Simulation summary

the dissociation of an isolated BH<sub>2</sub>I molecule into BH<sub>2</sub> and I⁻ upon capture of a free electron was studied in ωB97M-V//ωB97X-D3(BJ) (remark: not checked against measurements), where its minimum energy thermochemically required for the reaction at 0 K equals 0.75 eV.
Within CCSD(T)//ωB97X-D3(BJ), electron-impact ion-pair formation from gas-phase Ca(OH)<sub>2</sub> yielding Ca(OH)⁺ and OH⁻ (remark: not checked against measurements) is found to have a minimum energy thermochemically required for the reaction at 0 K of 8.48 eV.
A Ga atom (bonded to 4 O; 3.72 Å from the defect) at an O vacancy (charge +2; the missing O was bonded to 3 In and 1 Zn; nearest metals In at 2.4 Å, In at 2.4 Å, In at 2.5 Å, Zn at 2.5 Å and Zn at 3.2 Å) in amorphous In-Ga-Zn oxide (In:Ga:Zn = 4:1:1) was studied in r²SCAN (remark: such values missed their lab check; a learned potential made the glass), where its ⁷¹Ga quadrupole coupling constant (C_Q) equals -19.4 MHz and its EFG asymmetry parameter η equals 0.76.
Within r2SCAN+rVV10, polar orthorhombic (Pca21) Hf0.5Zr0.5O2 with uncompensated vacancies on 1.56% of the O sites ((001) film at -2% biaxial strain, one quasi-random Hf16Zr16O63 cell, uniform polarization reversal with the polar and spacer layers swapping roles) is found to have a saddle-point volume per cation site of 32.60 Å3 and a calculated bandgap energy (at the transition state) of 1.7 eV.
Within scalar-relativistic CCSD(T), an isolated neutral In–Hg atom pair (zero of energy at infinitely separated atoms, lowest electronic state obtained) (remark: not checked against measurements) is found to have an energy relative to the separated atoms at R = 1.5 Å of 40.63 eV, an energy relative to the separated atoms at R = 1.6 Å of 26.61 eV, an energy relative to the separated atoms at R = 1.8 Å of 11.37 eV, an energy relative to the separated atoms at R = 2 Å of 4.748 eV, an energy relative to the separated atoms at R = 2.2 Å of 1.859 eV and an energy relative to the separated atoms at R = 2.4 Å of 0.609 eV.
RuO4 adsorbed on a full inhibitor layer of butylphosphonic acid (bound by BuPO3H2 → PC4H10O3* + ½ H2; 5.7 per nm²), less one molecule per cell, on bare Ru(0001) slab (cell footprint 1.57 nm²) was studied in transition-state theory on r2SCAN+rVV10 (remark: not checked against measurements; it binds more strongly between the inhibitors; the adsorbed precursor is ionized, so this holds only at about one per cell; the reference layer relaxed to a lower form; with estimated vibrations), where its activation energy of non-dissociative desorption at 250 °C (Arrhenius) equals 1.42 eV, its log10 of the desorption prefactor of the molecularly adsorbed species in s⁻¹ at 250 °C equals 15.4, its 150 °C rate constant for desorption as the intact molecule, as log10(k/s⁻¹) equals -1.5, its 250 °C rate constant for desorption as the intact molecule, as log10(k/s⁻¹) equals 1.8 and its 350 °C rate constant for desorption as the intact molecule, as log10(k/s⁻¹) equals 3.9.
the reaction H2* + Cl* → HCl* + H* on Co/Si-terminated CoSi2(110) was studied in optB88-vdW//rev-vdW-DF2 (remark: not checked against measurements), where its reaction energy relative to isolated adsorbed species, without coadsorbate interactions equals 0.96 eV.
Within r²SCAN, Ta interstitial at the Lomer dislocation in Si in Fd-3m, cubic (Burgers vector 1/2⟨110⟩, line along ⟨110⟩, glide plane (001), core structure: 5/7 ring, one defect per 15.4 Å of line) (remark: not checked against measurements; the crystal between the cell's cores is strongly sheared) is found to have a core-site defect level (0/-1) above bulk E<sub>v</sub> of 0.26 eV, a charge transition level ε(+2/+1) in the bulk, relative to the VBM of 0.13 eV, a charge transition level ε(+1/0) in the bulk, relative to the VBM of 0.27 eV and a charge transition level ε(0/-1) in the bulk, relative to the VBM of 0.65 eV.